DFT results

Formula & System & Theory & Remark & Result \\
\hline
decomposition of surface-bound MoO(CH$_3$)Cl to surface-bound MoO(CH$_3$) and chlorine adatom on Mo(110) & - & harmonic transition-state theory on rev-vdW-DF2 & this method missed its lab check on barriers & lg(k$_{fwd}$/s⁻¹) at 200 °C 11.0; lg(k$_{fwd}$/s⁻¹) at 300 °C 11.4; lg(k$_{fwd}$/s⁻¹) at 400 °C 11.7; log₁₀(k_−1/s⁻¹), reverse step, per site with θ = 1 for each reacting adsorbate, T = 300 °C 6.9 \\
dissociation of adsorbed CH$_3$NCH$_2$ into adsorbed CH$_3$NCH and H on the Al/Sc-terminated Al$_3$Sc(111) surface & - & harmonic transition-state theory on RPBE//rev-vdW-DF2 & - & lg(k$_{fwd}$/s⁻¹) at 200 °C 7.3; lg(k$_{fwd}$/s⁻¹) at 300 °C 8.3; lg(k$_{fwd}$/s⁻¹) at 400 °C 9.0; log₁₀(k_−1/s⁻¹), reverse step, per site with θ = 1 for each reacting adsorbate, T = 300 °C 8.5; base-10 logarithm of the reactive sticking coefficient at 300 °C -0.6 \\
reaction Ni(NO)* → Ni* + NO* on Ni-terminated δ-Ni2Si(100) (axes b < a < c) & - & harmonic transition-state theory on r2SCAN+rVV10//rev-vdW-DF2 & the same calculation in rev-vdW-DF2 missed its lab check on barriers; an earlier saddle may be higher & lg(k$_{fwd}$/s⁻¹) at 200 °C 7.7; lg(k$_{fwd}$/s⁻¹) at 300 °C 8.4; lg(k$_{fwd}$/s⁻¹) at 400 °C 8.9; log₁₀(k_−1/s⁻¹), reverse step, per site with θ = 1 for each reacting adsorbate, T = 300 °C 9.6 \\
*CNH → *NH + *C on β-Mo$_2$N(001) (Mo/N-terminated) & - & harmonic transition-state theory on r2SCAN+rVV10//rev-vdW-DF2 & the same calculation in rev-vdW-DF2 missed its lab check on barriers; the program warned about an electronic state; the saddle has no imaginary mode on a rigid slab & lg(k$_{fwd}$/s⁻¹) at 200 °C -2.6; lg(k$_{fwd}$/s⁻¹) at 300 °C 0.1; lg(k$_{fwd}$/s⁻¹) at 400 °C 2.0 \\
the reaction RuO4* → RuO3* + O* on Al-terminated RuAl(100) precovered with 2.8 CH3CH(CH2)CH3 per nm² & 1.07 nm² cell & harmonic transition-state theory on optB88-vdW//rev-vdW-DF2 & the same calculation in rev-vdW-DF2 missed its lab check on clean surfaces' barriers; the surface itself rearranges; the layer rearranges into a higher form than its reference, and a lower one may exist; the barrier may be too high, as the path starts above the reactants' lowest state; no saddle, and the path may rise further; may be too fast, as any rise to the separated fragments isn't counted & lg(k$_{fwd}$/s⁻¹) at 200 °C 4.4; lg(k$_{fwd}$/s⁻¹) at 300 °C 6.0; lg(k$_{fwd}$/s⁻¹) at 400 °C 7.1 \\
Pt(CH$_3$)$_2$* → Pt(CH$_3$)* + CH$_3$* over the Si-terminated (011) facet of PtSi (b < a < c) & - & harmonic transition-state theory on rev-vdW-DF2 & this method missed its lab check on barriers; a pose with a barely broken bond is lower; the barrier may be too low, as DFT didn't follow the whole path; an earlier saddle may be higher & lg(k$_{fwd}$/s⁻¹) at 200 °C 12.8; lg(k$_{fwd}$/s⁻¹) at 300 °C 12.8; lg(k$_{fwd}$/s⁻¹) at 400 °C 12.8 \\
reaction Hf(N(CH3)2)2(NH)* + H* → Hf(N(CH3)2)(NH)* + HN(CH3)2* on Hf/N-terminated HfN(100) & - & harmonic transition-state theory on RPBE//rev-vdW-DF2 & the program warned about an electronic state; the saddle is only one stage's, and another may be higher; DFT didn't follow the whole path & log10(k$_f$/s⁻¹) at 200 °C, per site at unit coverages -7.3; log10(k$_f$/s⁻¹) at 300 °C, per site at unit coverages -3.5; log10(k$_f$/s⁻¹) at 400 °C, per site at unit coverages -0.7; log₁₀(k_−1/s⁻¹), reverse step, per site with θ = 1 for each reacting adsorbate, T = 300 °C 4.3 \\
the reaction NH3* → NH2* + H* on Rh(111) precovered with 7.9 NH per nm² & 1.01 nm² cell & harmonic transition-state theory on RPBE//rev-vdW-DF2 & the layer rearranges into a higher form than its reference, and a lower one may exist & lg(k$_{fwd}$/s⁻¹) at 200 °C -5.9; lg(k$_{fwd}$/s⁻¹) at 300 °C -3.0; lg(k$_{fwd}$/s⁻¹) at 400 °C -0.9; log₁₀(k_−1/s⁻¹), reverse step, per site with θ = 1 for each reacting adsorbate, T = 300 °C 12.2; log10 γ (reaction probability per gas-phase collision with the surface, no blocking by the layer, 300 °C) -17.2 \\
the reaction Al(CH3CH(CH2)CH3)2F* → Al(CH3CH(CH2)CH3)2* + F* on Al-terminated Al3Ta(110) & - & harmonic transition-state theory on optB88-vdW//rev-vdW-DF2 & the same calculation in rev-vdW-DF2 missed its lab check on barriers & lg(k$_{fwd}$/s⁻¹) at 200 °C 7.0; lg(k$_{fwd}$/s⁻¹) at 300 °C 8.3; lg(k$_{fwd}$/s⁻¹) at 400 °C 9.1; log₁₀(k_−1/s⁻¹), reverse step, per site with θ = 1 for each reacting adsorbate, T = 300 °C 13.1; base-10 logarithm of the reactive sticking coefficient at 300 °C 0.0 \\
reaction MoH2Cp2* + H* → MoH2(Cp)* + CpH* on Si-terminated Mo3Si(110) & - & harmonic transition-state theory on optB88-vdW//rev-vdW-DF2 & the same calculation in rev-vdW-DF2 missed its lab check on barriers; the saddle is only one stage's, and another may be higher; DFT didn't follow the whole path & log10(k$_f$/s⁻¹) at 200 °C, per site at unit coverages 6.9; log10(k$_f$/s⁻¹) at 300 °C, per site at unit coverages 8.0; log10(k$_f$/s⁻¹) at 400 °C, per site at unit coverages 8.8; log₁₀(k_−1/s⁻¹), reverse step, per site with θ = 1 for each reacting adsorbate, T = 300 °C -4.4 \\
reaction Rh(Cp)* → Rh* + (Cp)* on Si-terminated MnP-type RhSi(011) (axes b < a < c) & - & harmonic transition-state theory on RPBE//rev-vdW-DF2 & DFT didn't follow the whole path & lg(k$_{fwd}$/s⁻¹) at 200 °C -9.4; lg(k$_{fwd}$/s⁻¹) at 300 °C -5.6; lg(k$_{fwd}$/s⁻¹) at 400 °C -3.0; log₁₀(k_−1/s⁻¹), reverse step, per site with θ = 1 for each reacting adsorbate, T = 300 °C 8.4 \\
surface reaction Ru(PF$_3$)$_2$_ads → Ru(PF$_3$)_ads + PF$_3$_ads over Ru(0001) & - & harmonic transition-state theory on RPBE//rev-vdW-DF2 & an earlier saddle may be higher & lg(k$_{fwd}$/s⁻¹) at 200 °C 9.1; lg(k$_{fwd}$/s⁻¹) at 300 °C 9.7; lg(k$_{fwd}$/s⁻¹) at 400 °C 10.1 \\
dissociation of adsorbed Ti(NH$_2$) into adsorbed Ti(NH) and H on the N/Ti-terminated TiN(100) surface & - & harmonic transition-state theory on optB88-vdW//rev-vdW-DF2 & the same calculation in rev-vdW-DF2 missed its lab check on barriers; the barrier may be too low, as DFT didn't follow the whole path & lg(k$_{fwd}$/s⁻¹) at 200 °C 5.1; lg(k$_{fwd}$/s⁻¹) at 300 °C 6.4; lg(k$_{fwd}$/s⁻¹) at 400 °C 7.4; log₁₀(k_−1/s⁻¹), reverse step, per site with θ = 1 for each reacting adsorbate, T = 300 °C 8.4 \\
TaF$_3$* → TaF$_2$* + F* on the Si-terminated TaSi$_2$(10$\bar{1}$2) surface & - & harmonic transition-state theory on optB88-vdW//rev-vdW-DF2 & the same calculation in rev-vdW-DF2 missed its lab check on barriers & lg(k$_{fwd}$/s⁻¹) at 200 °C 7.6; lg(k$_{fwd}$/s⁻¹) at 300 °C 8.6; lg(k$_{fwd}$/s⁻¹) at 400 °C 9.3; log₁₀(k_−1/s⁻¹), reverse step, per site with θ = 1 for each reacting adsorbate, T = 300 °C 6.8; base-10 logarithm of the reactive sticking coefficient at 300 °C 0.0 \\
SiH$_2$F$_2$* → SiHF$_2$* + H* on the Si/Ti-terminated C54-TiSi$_2$(131) surface (lattice parameters a < b < c) & - & harmonic transition-state theory on optB88-vdW//rev-vdW-DF2 & the same calculation in rev-vdW-DF2 missed its lab check on barriers & lg(k$_{fwd}$/s⁻¹) at 200 °C 13.0; lg(k$_{fwd}$/s⁻¹) at 300 °C 13.1; lg(k$_{fwd}$/s⁻¹) at 400 °C 13.1; log₁₀(k_−1/s⁻¹), reverse step, per site with θ = 1 for each reacting adsorbate, T = 300 °C 9.0; base-10 logarithm of the reactive sticking coefficient at 300 °C 0.0 \\
the reaction cod* → cyclo[CCH2CH2CHCHCH2CH2CH]* + H* on Si-terminated IrSi(011) (axes b < a < c) & cod: 1,5-cyclooctadiene & harmonic transition-state theory on optB88-vdW//rev-vdW-DF2 & the same calculation in rev-vdW-DF2 missed its lab check on barriers & lg(k$_{fwd}$/s⁻¹) at 200 °C 3.5; lg(k$_{fwd}$/s⁻¹) at 300 °C 5.3; lg(k$_{fwd}$/s⁻¹) at 400 °C 6.5; log₁₀(k_−1/s⁻¹), reverse step, per site with θ = 1 for each reacting adsorbate, T = 300 °C 8.7; base-10 logarithm of the reactive sticking coefficient at 300 °C -0.4 \\
the reaction Si2H6* + F* → SiH3SiH2* + HF* on Si-terminated tetragonal MoSi2(112) & - & harmonic transition-state theory on rev-vdW-DF2 & this method missed its lab check on barriers; a lower path, on which other bonds change too, may exist & log10(k$_f$/s⁻¹) at 200 °C, per site at unit coverages -6.8; log10(k$_f$/s⁻¹) at 300 °C, per site at unit coverages -3.5; log10(k$_f$/s⁻¹) at 400 °C, per site at unit coverages -1.2; log₁₀(k_−1/s⁻¹), reverse step, per site with θ = 1 for each reacting adsorbate, T = 300 °C 3.3 \\
decomposition of surface-bound CHCOH to surface-bound CCOH and hydrogen adatom on Cu(111) & - & harmonic transition-state theory on RPBE//rev-vdW-DF2 & - & lg(k$_{fwd}$/s⁻¹) at 200 °C -4.4; lg(k$_{fwd}$/s⁻¹) at 300 °C -1.3; lg(k$_{fwd}$/s⁻¹) at 400 °C 0.9; log₁₀(k_−1/s⁻¹), reverse step, per site with θ = 1 for each reacting adsorbate, T = 300 °C 4.4; base-10 logarithm of the reactive sticking coefficient at 300 °C -9.6 \\
dissociation of adsorbed Ir(C$_2$H$_4$)(acac) into adsorbed Ir(C$_2$H$_4$) and adsorbed acetylacetonate on the (111) surface of Ir & acac: acetylacetonate & harmonic transition-state theory on rev-vdW-DF2 & this method missed its lab check on barriers; no saddle, and the path may rise further & lg(k$_{fwd}$/s⁻¹) at 200 °C 8.3; lg(k$_{fwd}$/s⁻¹) at 300 °C 9.4; lg(k$_{fwd}$/s⁻¹) at 400 °C 10.1; log₁₀(k_−1/s⁻¹), reverse step, per site with θ = 1 for each reacting adsorbate, T = 300 °C 9.1 \\
TiCl$_4$* → TiCl$_3$* + Cl* on the Al-terminated Al$_3$Ti(110) surface & - & harmonic transition-state theory on r2SCAN+rVV10//rev-vdW-DF2 & the same calculation in rev-vdW-DF2 missed its lab check on barriers; may include the slab's own magnetism & lg(k$_{fwd}$/s⁻¹) at 200 °C 8.0; lg(k$_{fwd}$/s⁻¹) at 300 °C 9.0; lg(k$_{fwd}$/s⁻¹) at 400 °C 9.6; log₁₀(k_−1/s⁻¹), reverse step, per site with θ = 1 for each reacting adsorbate, T = 300 °C 10.7; base-10 logarithm of the reactive sticking coefficient at 300 °C 0.0 \\
decomposition of surface-bound CH$_2$CH$_2$OH to surface-bound CHCH$_2$OH and hydrogen adatom on Co(0001) & - & harmonic transition-state theory on RPBE//rev-vdW-DF2 & - & lg(k$_{fwd}$/s⁻¹) at 200 °C 8.6; lg(k$_{fwd}$/s⁻¹) at 300 °C 9.4; lg(k$_{fwd}$/s⁻¹) at 400 °C 10.0; log₁₀(k_−1/s⁻¹), reverse step, per site with θ = 1 for each reacting adsorbate, T = 300 °C 7.9 \\
dissociation of adsorbed SiH$_2$Cl$_2$ into adsorbed SiH$_2$Cl and Cl on the Ni/Si-terminated NiSi(111) surface & - & harmonic transition-state theory on rev-vdW-DF2 & this method missed its lab check on barriers; the saddle is mainly another motion than the bond's breaking; further bonds break past the saddle & lg(k$_{fwd}$/s⁻¹) at 200 °C 8.8; lg(k$_{fwd}$/s⁻¹) at 300 °C 9.3; lg(k$_{fwd}$/s⁻¹) at 400 °C 9.7; log₁₀(k_−1/s⁻¹), reverse step, per site with θ = 1 for each reacting adsorbate, T = 300 °C -1.9; base-10 logarithm of the reactive sticking coefficient at 300 °C -3.2 \\
Ta(N(CH$_3$)$_2$)(NH$_2$)* → Ta(NH$_2$)* + N(CH$_3$)$_2$* on the N-terminated ε-TaN(10$\bar{1}$1) surface & - & harmonic transition-state theory on RPBE//rev-vdW-DF2 & - & lg(k$_{fwd}$/s⁻¹) at 200 °C 1.6; lg(k$_{fwd}$/s⁻¹) at 300 °C 3.6; lg(k$_{fwd}$/s⁻¹) at 400 °C 5.0; log₁₀(k_−1/s⁻¹), reverse step, per site with θ = 1 for each reacting adsorbate, T = 300 °C 4.3 \\
reaction Al(iPr-amd)* → Al* + iPr-amd* on Al/Ni-terminated NiAl(110) & iPr-amd: N,N'-diisopropylacetamidinate & harmonic transition-state theory on RPBE//rev-vdW-DF2 & - & lg(k$_{fwd}$/s⁻¹) at 200 °C -20.2; lg(k$_{fwd}$/s⁻¹) at 300 °C -14.7; lg(k$_{fwd}$/s⁻¹) at 400 °C -10.8; log₁₀(k_−1/s⁻¹), reverse step, per site with θ = 1 for each reacting adsorbate, T = 300 °C 4.3 \\
bond scission of adsorbed CH$_2$NH that gives CH$_2$* and NH* on the Si-terminated (110) surface of Mo$_5$Si$_3$ & - & harmonic transition-state theory on RPBE//rev-vdW-DF2 & a much lower path may exist & lg(k$_{fwd}$/s⁻¹) at 200 °C -4.1; lg(k$_{fwd}$/s⁻¹) at 300 °C -1.0; lg(k$_{fwd}$/s⁻¹) at 400 °C 1.2; log₁₀(k_−1/s⁻¹), reverse step, per site with θ = 1 for each reacting adsorbate, T = 300 °C -6.9; base-10 logarithm of the reactive sticking coefficient at 300 °C -7.7 \\
dissociation of adsorbed SiH$_2$ into adsorbed SiH and H on the Co/Si-terminated CoSi(100) surface & - & harmonic transition-state theory on r2SCAN+rVV10//rev-vdW-DF2 & the same calculation in rev-vdW-DF2 missed its lab check on barriers; the slab's lower magnetic state isn't used & lg(k$_{fwd}$/s⁻¹) at 200 °C 9.8; lg(k$_{fwd}$/s⁻¹) at 300 °C 10.5; lg(k$_{fwd}$/s⁻¹) at 400 °C 11.0; log₁₀(k_−1/s⁻¹), reverse step, per site with θ = 1 for each reacting adsorbate, T = 300 °C 13.1 \\
dissociation of adsorbed Al(CH$_3$)F into adsorbed Al(CH$_3$) and F on the Al/Ir-terminated IrAl(110) surface & - & harmonic transition-state theory on rev-vdW-DF2 & this method missed its lab check on barriers & lg(k$_{fwd}$/s⁻¹) at 200 °C 3.9; lg(k$_{fwd}$/s⁻¹) at 300 °C 5.5; lg(k$_{fwd}$/s⁻¹) at 400 °C 6.7; log₁₀(k_−1/s⁻¹), reverse step, per site with θ = 1 for each reacting adsorbate, T = 300 °C 11.8 \\
the reaction CH3C* + O* → CH2C* + OH* on Ni(111) & - & harmonic transition-state theory on rev-vdW-DF2 & this method missed its lab check on barriers & log10(k$_f$/s⁻¹) at 200 °C, per site at unit coverages 0.2; log10(k$_f$/s⁻¹) at 300 °C, per site at unit coverages 2.4; log10(k$_f$/s⁻¹) at 400 °C, per site at unit coverages 3.9; log₁₀(k_−1/s⁻¹), reverse step, per site with θ = 1 for each reacting adsorbate, T = 300 °C 6.4 \\
SiBrCl$_3$(ads) → SiBrCl$_2$(ads) + Cl(ads) on TiSi(210) (Si termination, b < c < a setting) & - & harmonic transition-state theory on optB88-vdW//rev-vdW-DF2 & the same calculation in rev-vdW-DF2 missed its lab check on barriers & lg(k$_{fwd}$/s⁻¹) at 200 °C 8.2; lg(k$_{fwd}$/s⁻¹) at 300 °C 8.9; lg(k$_{fwd}$/s⁻¹) at 400 °C 9.4; log₁₀(k_−1/s⁻¹), reverse step, per site with θ = 1 for each reacting adsorbate, T = 300 °C -7.0; base-10 logarithm of the reactive sticking coefficient at 300 °C -1.4 \\
reaction HMe-amd* → Me-amd* + H* on Al-terminated θ-CuAl2(001) & HMe-amd: N,N'-dimethylacetamidine, Me-amd: N,N'-dimethylacetamidinate & harmonic transition-state theory on r2SCAN+rVV10//rev-vdW-DF2 & the same calculation in rev-vdW-DF2 missed its lab check on barriers & lg(k$_{fwd}$/s⁻¹) at 200 °C 3.9; lg(k$_{fwd}$/s⁻¹) at 300 °C 5.7; lg(k$_{fwd}$/s⁻¹) at 400 °C 7.0; log₁₀(k_−1/s⁻¹), reverse step, per site with θ = 1 for each reacting adsorbate, T = 300 °C 3.1; base-10 logarithm of the reactive sticking coefficient at 300 °C 0.0 \\
scission of chemisorbed CH$_2$N into adsorbed CH$_2$ and adsorbed N on CsCl-type RuSi(110) with Ru/Si termination & - & harmonic transition-state theory on rev-vdW-DF2 & this method missed its lab check on barriers & lg(k$_{fwd}$/s⁻¹) at 200 °C -8.7; lg(k$_{fwd}$/s⁻¹) at 300 °C -4.9; lg(k$_{fwd}$/s⁻¹) at 400 °C -2.2; log₁₀(k_−1/s⁻¹), reverse step, per site with θ = 1 for each reacting adsorbate, T = 300 °C 2.6 \\
CH$_3$C(C)CH$_3$(ads) → CH$_3$C(C)CH$_2$(ads) + H(ads) on Al-terminated γ-TiAl(110) & - & harmonic transition-state theory on optB88-vdW//rev-vdW-DF2 & the same calculation in rev-vdW-DF2 missed its lab check on barriers & lg(k$_{fwd}$/s⁻¹) at 200 °C 2.4; lg(k$_{fwd}$/s⁻¹) at 300 °C 4.2; lg(k$_{fwd}$/s⁻¹) at 400 °C 5.5; log₁₀(k_−1/s⁻¹), reverse step, per site with θ = 1 for each reacting adsorbate, T = 300 °C 2.4 \\